| Crystal | Symmetry | System | Functional | N(E) within ~0.4 eV of EF [states/eV per atom] |
|---|---|---|---|---|
| A15 Nb3Sn | Pm-3n | Mo substituting for Nb, 1 in 24 | rev-vdW-DF2 | 1.141 |
| Cr2Al3 | P4132 | - | HSE12s | 0.510 |
| rhombohedral Cu2PtSc4Mg | R-3m | - | r²SCAN+SOC | 0.712 |
| orthorhombic Mo11W | Immm | V_Mo[0] center (site 5 of 5), 24 atoms per supercell | HISS | 0.471 |